We ran Slack's formula on r²SCAN's elastic constants on Si3P2 in #12 and found that its lattice thermal conductivity at 300 K by Slack's formula is 2.3 W/(m K).